formula	symmetry	case	theory	vacuum work function [eV]
PdAuPb	Cmcm	(010) surface	r²SCAN	3.80
Ba2 Ga1 N1 Sn1(100) slab	P2_1/m, no. 11	-	r²SCAN	1.76
Hf2Sn	I4/mcm	(112) surface	r²SCAN	3.85
SmNbN2	Pnma	(011) surface	r²SCAN	2.22
Pd5 Se2(20-1) slab	C2/c, no. 15	-	r²SCAN	5.07
Ga2 Nb5 Sb1(310) slab	I4/mcm, no. 140	-	r²SCAN	4.03
Ge1 Rh1 Tb1(101) slab	Pnma, no. 62	-	r²SCAN	2.96
Li4PdSn	Cmcm	(010) surface	r²SCAN	2.94